Task: estimate the DFT-r2SCAN result for ordered K0.5Na0.5CuTe0.75Se0.25 in Cm, #8.
Answer: hole mass (harmonic mean over directions) 0.230 m_e, highest zone-centre vibration of the computed cell 208.3 cm⁻¹ and energy of mixing from KNaCu2Te2 and KNaCu2Se2 in the P-3m1 structure 10.67 meV/atom

Q: What does GFN1-xTB (tight binding) give for Sn2Ge7Si3 in P3m1, #156?
A: The lowest optical phonon at the zone centre (negative if imaginary) is 25.19 cm⁻¹.

Task: estimate the AM05 result for MoAl in Cm, #8.
Answer: density of states within about 0.2 eV of the Fermi level 0.702 states/eV per atom

Task: estimate the DFT (LDA) result for Au10ZnAg in C2/m, #12.
Answer: density of states within about 0.4 eV of the Fermi level 0.277 states/eV per atom

Task: estimate the DFT-PBEsol result for LaPdGaAl in R3m, #160.
Answer: elastic Debye temperature 296.2 K

Q: What does DFT-r2SCAN give for La2Rh3Au in R-3m, #166 (fixed La2Rh3Ni cell)?
A: The resistivity times mean free path, ρλ (along c) is 13.91 10⁻¹⁶ Ω m².

Q: What does DFT-PBEsol give for Sr2Li3Al4Si in P-4m2, #115?
A: The bulk modulus is 42 GPa.

Task: estimate the optB88-vdW result for LaIrPt in Imma.
Answer: density of states within about 0.2 eV of the Fermi level 0.684 states/eV per atom

Task: estimate the WC result for Ca2Mg2AsS2Cl in Imm2, #44.
Answer: volume 21.6 Å³ per atom

Q: What does WC give for strontium dioxide (SrO2) in Cmcm, #63?
A: The calculated smallest direct gap is 3.069 eV.

Q: What does DFT-r2SCAN give for stannite copper cadmium germanium selenide (uniaxial [100] strain of +1.6%, laterally clamped)?
A: The energy relative to the unstrained cell is 1.572 meV/atom and the uniaxial stress, positive in tension is 1.354 GPa.

Q: What does SOGGA give for Al4P2AsSb in I-4?
A: The formation energy is -0.31 eV per atom.

Task: estimate the DFT (LDA) result for Be2SeTe in I-42d.
Answer: bulk modulus 73 GPa

Task: estimate the optB88-vdW result for LaHgHfBi3 in P2_1/m, #11.
Answer: formation energy -0.38 eV per atom

Task: estimate the HISS result for RhAgCu4 in F-43m, #216.
Answer: lowest optical phonon at the zone centre (negative if imaginary) 52.52 cm⁻¹

Q: What does DFT-r2SCAN give for Ba2Ca2GaSn in P-1?
A: The mean distance from Sn to its 11 nearest neighbours is 3.486 Å.